P4/mmm CoPt(101) on Pm-3m HoTl(111) was studied in r2SCAN+rVV10, where its work of separation equals 3.23 J/m², its shortest distance across equals 2.70 Å and its contact potential equals 2.18 eV.
Cr3Ga on AlGaAs2(110) was studied in r2SCAN with HSE06 band edges (remark: this method failed its lab check), where its electron barrier equals 0.77 eV and its hole barrier equals 0.97 eV.
Within r2SCAN, amorphous B2Ca2O5 on GaN (remark: a learned potential made the glass) is found to have an insulator density of 2.372 g/cm³ and an insulator's optical permittivity of 2.517.
Pt(001) on BeO(11−20) (wurtzite structure) was studied in r2SCAN+rVV10 (remark: this method failed a lab check: a work of adhesion's change between two substrates), where its work of separation equals 0.81 J/m², its work of adhesion (at most twice the metal's surface energy) equals 0.81 J/m² and its contact angle equals 132 degrees.
a film of a-Mg0.7B0.3O1.15 on WS2 monolayer was studied in dielectric-dependent PBE0 (remark: a learned potential made the glass; this method failed its lab check), where its calculated insulator gap equals 7.044 eV.
the α-FeSi2/Si(001) interface, with segregated Zn was studied in r2SCAN with HSE06 band edges (remark: this method failed its lab check), where its electron barrier equals 0.67 eV and its hole barrier equals 0.45 eV.
Within r2SCAN, the Nb5Sb4/Ge(111) interface is found to have an interface energy of 0.94 J/m².
Pd(001) contact on GaN(0001) with Ga replaced by Zn at the interface (1.42×10¹⁴ per cm²) was studied in r2SCAN (remark: the cell has a built-in field; a lone dopant may differ; an idealized interface; this method failed its lab check on Si and Ge), where its electron barrier equals 1.43 eV and its hole barrier equals 0.92 eV.